Computed values

[HSE06 ΔSCF] HfO2/SiO2/Si(001), Si atom (bonded to 1 F at 1.60 Å, 1 O at 1.62 Å and 2 Si at 2.33 to 2.34 Å; bonded to the added F; 0.5 Å into the Si from the Si/SiO2 interface at the channel's lower face) at a Si dangling bond (backed by two Si and one O) with added F (charge 0; 0.1 Å into the amorphous SiO2 from the Si/SiO2 interface at the channel's lower face) in a stack (remark: atoms' shifts narrowly missed their lab check; one small model of the interface; the frozen core made Si's shifts 12% too large in test molecules): core-level Si 2p binding-energy shift (relative to the same atom without the defect) = 0.86 eV
[HSE06 ΔSCF] SiO2 on (1-100)-oriented SiC (4H polytype), Si atom (bonded to 3 C at 1.83 to 1.88 Å and 1 Si at 2.25 Å; bonded to the added Si; 1.3 Å into the 4H-SiC from the interface) at Si on C's site (charge 0; 0.2 Å into the amorphous SiO2 from the interface) in a stack (remark: atoms' shifts narrowly missed their lab check; one small model of the interface; the frozen core made Si's shifts 12% too large in test molecules): core-level Si 2p binding-energy shift (relative to the mean line inside the 4H-SiC without the defect) = -0.71 eV
[r²SCAN ΔSCF on HSE06 geometries] coherently strained Si0.5Ge0.5 on (001) silicon, Si atom (bonded to 2 Si at 2.36 to 2.48 Å and 1 Ge at 2.39 Å; 2.1 Å from the defect's centre; 6.3 Å into the Si0.5Ge0.5 from the interface) at a Si vacancy (charge 0; 7.7 Å into the Si0.5Ge0.5 from the interface) in a stack (remark: atoms' shifts narrowly missed their lab check; one small model of the interface; the frozen core made Si's shifts 12% too large in test molecules): core-level Si 2p binding-energy shift (relative to the same atom without the defect) = 0.01 eV
[HSE06 ΔSCF] amorphous SiO2 with an amorphous ZrO2 overlayer, Si atom (bonded to 3 O at 1.63 to 1.68 Å and 1 Si at 2.58 Å; 1.4 Å from the defect's centre; 2.0 Å into the amorphous SiO2 from the interface) at an O vacancy (charge 0; 3.1 Å into the amorphous SiO2 from the interface) in a stack (remark: atoms' shifts narrowly missed their lab check; one small model of the interface; the frozen core made Si's shifts 12% too large in test molecules): core-level Si 2p binding-energy shift (relative to the mean line inside the amorphous SiO2 without the defect) = -0.43 eV
[r²SCAN ΔSCF on HSE06 geometries] amorphous Al2O3 on amorphous SiO2, Si atom (bonded to 4 O at 1.59 to 1.67 Å; 4.8 Å from the defect's centre; 1.3 Å into the amorphous SiO2 from the interface) at interstitial H (charge +1; 2.3 Å into the amorphous SiO2 from the interface) in a stack (remark: atoms' shifts narrowly missed their lab check; one small model of the interface; includes a wider rearrangement of the stack; the frozen core made Si's shifts 12% too large in test molecules): core-level Si 2p binding-energy shift (relative to the same atom without the defect) = 0.33 eV
[HSE06 ΔSCF] HfO2/SiO2 on s-Si0.75Ge0.25(001) (pseudomorphic to Si), Si atom (bonded to 2 Si at 2.33 to 2.34 Å, 1 Al at 2.37 Å and 1 Ge at 2.44 Å; bonded to the added Al; 1.7 Å into the Si0.75Ge0.25 from the Si0.75Ge0.25/SiO2 interface at the channel's upper face) at a Si dangling bond (backed by one Ge, one O and one Si) with Al in place of the Si (charge 0; 0.7 Å into the Si0.75Ge0.25 from the Si0.75Ge0.25/SiO2 interface at the channel's upper face) in a stack (remark: atoms' shifts narrowly missed their lab check; one small model of the interface; the alloy is an ordered stand-in; the frozen core made Si's shifts 12% too large in test molecules): core-level Si 2p binding-energy shift (relative to the same atom without the defect) = -0.27 eV
[HSE06 ΔSCF] SiO2/strained-Si0.75Ge0.25(110) (in-plane lattice constant of Si), Si atom (bonded to 1 F at 1.58 Å and 3 O at 1.60 to 1.61 Å; bonded to the added F; 5.9 Å into the amorphous SiO2 from the interface) at an O dangling bond (backed by one Si) with F in place of the O (charge 0; 5.8 Å into the amorphous SiO2 from the interface) in a stack (remark: atoms' shifts narrowly missed their lab check; one small model of the interface; the frozen core made Si's shifts 12% too large in test molecules): core-level Si 2p binding-energy shift (relative to the same atom without the defect) = 0.52 eV
[HSE06 ΔSCF] Al0.25Ga0.75N with Si3N4 films on its polar faces, Si atom (bonded to 3 N at 1.64 to 1.69 Å; 2.1 Å from the defect's centre; 1.8 Å into the amorphous Si3N4 from the interface at the metal face (0001) of Al0.25Ga0.75N) at an N vacancy (charge +3; 1.2 Å into the amorphous Si3N4 from the interface at the metal face (0001) of Al0.25Ga0.75N) in a stack (remark: atoms' shifts narrowly missed their lab check; one small model of the interface; the frozen core made Si's shifts 12% too large in test molecules): core-level Si 2p binding-energy shift (relative to the mean line inside the amorphous Si3N4 without the defect) = 1.51 eV
[HSE06 ΔSCF] HfO2/SiO2 on s-Si0.5Ge0.5(001) (pseudomorphic to Si), Si atom (bonded to 3 Ge at 2.36 to 2.38 Å and 1 Si at 2.38 Å; 5.5 Å from the defect's centre; 6.0 Å into the Si0.5Ge0.5 from the Si0.5Ge0.5/SiO2 interface at the channel's upper face) at interstitial H (charge +1; 8.1 Å into the Si0.5Ge0.5 from the Si0.5Ge0.5/SiO2 interface at the channel's lower face) in a stack (remark: atoms' shifts narrowly missed their lab check; one small model of the interface; the alloy is an ordered stand-in; includes a wider rearrangement of the stack; atoms move off their sites; the frozen core made Si's shifts 12% too large in test molecules): core-level Si 2p binding-energy shift (relative to the mean line inside the Si0.5Ge0.5 without the defect) = 0.21 eV
[PBEsol ΔSCF on HSE06 geometries] SiO2-on-Si3N4 structure, Si atom (bonded to 4 N at 1.79 to 1.88 Å and 1 Si at 2.40 Å; bonded to the added Si; 6.2 Å into the amorphous Si3N4 from the other interface) at interstitial Si (charge 0; 6.6 Å into the amorphous Si3N4 from the interface) in a stack (remark: atoms' shifts narrowly missed their lab check; one small model of the interface; includes a wider rearrangement of the stack; a bond of the stack has broken; the frozen core made Si's shifts 12% too large in test molecules): core-level Si 2p binding-energy shift (relative to the same atom without the defect) = -0.72 eV, initial-state part of the Si 2p shift (relative to the same atom without the defect) = -0.42 eV, final-state (screening) part of the Si 2p shift (relative to the same atom without the defect) = -0.30 eV
[HSE06 ΔSCF] Si4O5N2/Si(001) stack, Si atom (bonded to 1 H at 1.58 Å and 3 Si at 2.37 to 2.39 Å; bonded to the added H; 2.3 Å into the Si from the interface) at interstitial H (charge +1; 1.3 Å into the Si from the interface) in a stack (remark: atoms' shifts narrowly missed their lab check; one small model of the interface; the frozen core made Si's shifts 12% too large in test molecules): core-level Si 2p binding-energy shift (relative to the mean line inside the Si without the defect) = 1.21 eV
[HSE06 ΔSCF] SiO2 on Si(001) under 1.5% biaxial compression, Si atom (bonded to 1 O at 1.62 Å and 3 Si at 2.31 to 2.32 Å; bonded to the added O; 8.7 Å into the Si from the other interface) at interstitial O (charge 0; 8.1 Å into the Si from the interface) in a stack (remark: atoms' shifts narrowly missed their lab check; one small model of the interface; the frozen core made Si's shifts 12% too large in test molecules): core-level Si 2p binding-energy shift (relative to the mean line inside the Si without the defect) = 0.56 eV